{"formula": "Bi1 Ge2 Sb1 Te5", "sg": "Cm, monoclinic", "case": "(010) slab, 6.1 Å thin film", "xc": "r²SCAN", "ionization potential (IP) [eV]": 4.71}
{"formula": "In1 N2 Sc1", "sg": "C2/m, monoclinic", "case": "(010) slab, 6.5 Å thin film", "xc": "LDA", "ionization potential (IP) [eV]": 4.72}